First-principles data

We ran r2SCAN on Li3CuS2 in Ibam and found that its electron mass (along a) is 0.36 m_e, its electron mass (along c) is 0.39 m_e and its electron mass (along b) is 0.41 m_e.

When Ti4SbN2S in P-6m2 is calculated with r2SCAN, the absorption of a small sphere in water (400 to 700 nm) is 20 μm²/μm³ and the absorption of a small sphere in water (700 to 1350 nm) is 4.5 μm²/μm³.